interstitial oxygen in amorphous indium gallium zinc oxide (In:Ga:Zn = 2:1:1), avg. over sites by r2SCAN + transition-state theory (remark: a learned potential made the glass; not checked against measurements; it may sooner change its charge at most sites; a lower hop is often missed; leaves out hops that are too fast for the theory, which lowers the mean) => log₁₀(k/s⁻¹) for the lowest-barrier hop of the excess oxide ion, q = -2, 400 °C 5.9
V_O-2H complex in a-InGaZnO<sub>4</sub>, avg. over sites by HISS + transition-state theory with r2SCAN prefactors (remark: a learned potential made the glass; not checked against measurements) => log10 k, k in s⁻¹, for the lowest-barrier conversion of two H on metals into one H on metal and one hydroxyl, charge state 0, 100 °C -6.0, log10 k, k in s⁻¹, for the lowest-barrier conversion of two H on metals into one H on metal and one hydroxyl, charge state 0, 250 °C -0.5, log10 k, k in s⁻¹, for the lowest-barrier conversion of two H on metals into one H on metal and one hydroxyl, charge state 0, 400 °C 2.7